First-principles data

(101)-oriented alpha-cristobalite SiO2 with 4.9 Q3 Si-OH surface sites per nm², band of the Si-O stretch of OH bonded to Si (mixed with the bend of OH bonded to Si; motion of the slab's own bonds; 5 modes per cell) at the reacting site before the step O-H* + Si(nPr)Cl3 → O-Si(nPr)Cl2* + HCl, slab model with a cell area of 1.6 nm² by r²SCAN+rVV10 (remark: such values missed their lab check in r2SCAN+rVV10) => lowest harmonic normal-mode frequency within the band 891 cm^-1, ω_harm (highest mode of the band) 957 cm^-1
Si(100)-(2×1), with one NH2 and one H on each dimer, and every NH2 on the same side of the row, band of the umbrella of CH3 bonded to C (mixed with the wag of CH2 bonded to C and N; 3 modes per cell) at the reacting site after the step N-H* + Hf(NEtMe)4 → N-Hf(NEtMe)3* + HNEtMe, 1.2 nm² cell by r²SCAN+rVV10 (remark: the product may have lower forms) => lowest harmonic normal-mode frequency within the band 1368 cm^-1, ω_harm (highest mode of the band) 1377 cm^-1